Simulation summary

[DFT (PBEsol)] HgLiFrSe2 (I-4m2): lowest optical phonon at the zone centre (negative if imaginary) = 39.97 cm⁻¹, onset of strong absorption (10 per μm) = 2.041 eV, reflectance at 589 nm = 28.93 %, refractive index at 589 nm = 3.214, extinction coefficient at 589 nm = 0.576, refractive index at 193 nm = 1.551